Calculated properties

When the (001) surface of Zn (Fm-3m) (7.7 Å film) is calculated with PBEsol, the surface energy γ is 1.07 J m⁻². As measured, Zn (P63/mmc) has a mean surface energy of 0.83 J/m² (solid at melting point). When PdNiGeSi (Pmc2_1) is calculated with SevenNet-0 (machine-learned potential), the cell volume per atom is 14.3 Å³ per atom. When the (010) surface of FeB4 (Pnnm) (5.3 Å film) is calculated with r2SCAN+rVV10, the average DOS within approximately ±0.2 eV of the Fermi level is 0.323 states/eV per atom, the spin polarization P close to the Fermi level is -23.65 % and the largest local spin magnetic moment μ_spin is 1.244 Bohr magnetons. When Ti at the Bi position (site 2 of 2) in a sheet of Bi2InSbTe6 (1 in 4) is calculated with PBEsol (remark: doubtful), the M_tot per cell is 0.333 Bohr magnetons and the largest local spin magnetic moment μ_spin is 0.152 Bohr magnetons. When cubic gallium antimonide is calculated with r2SCAN, the cell volume per atom is 28.9 Å³ per atom. When the (100) face of β-gallium oxide (17.9 Å film) is calculated with r2SCAN, the ionisation energy is 7.31 eV. When the (100) surface of ScTaB2 (Pmn21) (4.7 Å film) is calculated with PET-OMat-S (machine-learned potential), the surface energy γ is 2.59 J m⁻². We ran TPSS on corundum-type indium oxide (R-3c) and found that its theoretical smallest valence-to-conduction band gap at the same k-point is 1.301 eV. As measured, In2O3 (cubic, Ia-3) has a band gap of 2.8 eV (direct).